Computed values

substitutional O on one Si site 2.7 Å below the Si-terminated IrSi(011) surface, lattice parameters b < a < c, O moves off the lattice site on relaxation by rev-vdW-DF2 → height h of O above the top atoms of the bare surface -3.19 Å, shift of O from its lattice site 0.98 Å, minimum O–Si interatomic distance 1.76 Å, minimum O–Ir interatomic distance 2.16 Å, net Bader charge of O -1.15 e, maximum displacement of the host atoms 0.51 Å
S_ad on free-standing ML 2H-WSe2 by rev-vdW-DF2 → most stable charge state for EF at midgap 0.00 e
HfO2(001) (monoclinic, aminated, 3.8 bridging NH2 + 3.8 bridging OH per nm²), N atom (in C6H18HfN3; bonded to 2 C and Hf, and to Hf of the surface) of the adsorbed product of the step N-H* + Hf(NMe2)4 → N-Hf(NMe2)3* + HNMe2, adsorbate coverage of 0.95 per nm² by HSE06 ΔSCF on r2SCAN+rVV10 geometries (remark: its lab check passed, but had no case like this; the surface is metastable, as it has a lower form; the product may have lower forms) → N 1s core ionization energy (relative to the vacuum level of the surface with no adsorbate, calibrated using one experimental peak) 402.30 eV
amorphous InGaZnO4 of low density (4.75 g/cm³), In atom (bonded to 5 O; to 6 O without the defect; 2.62 Å from the defect) at an O vacancy holding two H (charge +2; as one H on metal and a hydroxyl; the missing O was bonded to 2 In, 1 Ga and 1 Zn; nearest metals Zn at 2.0 Å, Ga at 2.1 Å, In at 2.6 Å, In at 2.7 Å and Ga at 3.3 Å) by HSE06 on r2SCAN geometries (remark: such values missed their lab check, which had only other elements; a learned potential made the glass; the sign means little, as η is near 1) → ¹¹⁵In NQCC (C_Q) 227 MHz
CH2CHCHCH2* on Si-terminated t-MoSi2(112) by optB88-vdW//rev-vdW-DF2 (remark: the same calculation in rev-vdW-DF2 missed its lab check) → ΔE_ads (negative for stable adsorption) -2.27 eV, E_f (vs. CH4(g), H2(g)) 2.43 eV
CH3NHCH2/Co(0001) adsorption system by rev-vdW-DF2 (remark: this method missed its lab check) → E_form (ref. CH4(g), NH3(g), H2(g)) 1.29 eV
*CH3CH + *O → *CH2CH + *OH on Ru(10-11) by rev-vdW-DF2 (remark: not checked against measurements) → energy of reaction with all species adsorbed separately 0.33 eV
interstitial H in amorphous In-Ga-Zn-O with an In:Ga:Zn atomic ratio of 5:1:6, simulation cell of 162 atoms, sample ID 6 by HSE06 (relaxed in HSE06) + transition-state theory with r2SCAN prefactors (remark: a learned potential made the glass; the activation energy is too high, to judge by measurements) → Arrhenius activation energy of the defect diffusivity (q = +1, 100–400 °C) 1.09 eV, log10 of the Arrhenius prefactor of the diffusivity in cm²/s for charge +1 between 100 and 400 °C -1.0
amorphous 2:1:1 indium-gallium-zinc oxide, O atom (bonded to 2 In and 1 Ga; 2.78 Å from the defect) at interstitial H (charge -1; as a hydroxyl; nearest metals In at 2.8 Å, In at 2.8 Å, In at 2.9 Å, In at 3.0 Å and In at 3.1 Å) by DFT (r2SCAN) (remark: such values missed their lab check; a learned potential made the glass; it may ionize in a larger cell; metals trap two of the electrons, and in HSE06 such forms are almost never as stable as charge +1; includes a lasting rearrangement of the glass) → ¹⁷O quadrupolar coupling constant C_Q 5.48 MHz, asymmetry parameter of the nuclear quadrupole interaction 0.27
dissociative attachment process e + VO2F → O + VOF⁻ in the gas phase by PBE0-D3(BJ)//ωB97X-D3(BJ) (remark: not checked against measurements) → Eth (thermochemical, 0 K) 3.53 eV
H⁺ fragment ion production via e⁻ + Si2H4 → Si2H3 + H⁺ + 2e⁻ in the gas phase, parent molecule: disilene by r2SCAN-D4//ωB97X-D3(BJ) (remark: not checked against measurements) → Eth (thermochemical, 0 K) 16.91 eV
gas-phase EI fragmentation CBrI3 + e⁻ → [CBrI2]⁺ + I + 2e⁻ by B2GP-PLYP-D3(BJ)//ωB97X-D3(BJ) (remark: this method's mean absolute error is over its lab check's limit) → Eth (thermochemical, 0 K) 9.14 eV